When a Si atom (in Cl5Si2; bonded to 3 Cl and Si) of the adsorbed product of the step O-H* + Si2Cl6 → O-Si(SiCl3)Cl2* + HCl (SiCl3 = trichlorosilyl) on amorphous SiO2 with 4.1 OH per nm² (coverage 0.69 per nm²) is calculated with r²SCAN on r²SCAN+rVV10 geometries (remark: one small patch, and a learned potential made the glass; the surface is metastable, as it has a lower form; the product may have lower forms), the Bader atomic charge q(Si) in the electronic ground state is 2.07 e, the QTAIM charge of Si in the presence of the core hole, including the hole's charge is 1.36 e and the gain in QTAIM electron population of the adsorbate due to the core hole (exaggerates the charge transfer) is 0.08.